Computed values

Crystal  Symmetry  System  Functional  Remark  Result
wurtzite CdTe  P63mc  interstitial C  r2SCAN+rVV10  with the framework broken  binding energy of one added C atom -4.96 eV
CrB-type zirconium monosilicide  -  C_i defect  GGA-PBEsol  -  binding energy of one added C atom -1.86 eV; volume that one added C atom takes up 7.2 Å³; change of the cell's net moment with one C atom added 0.00 μB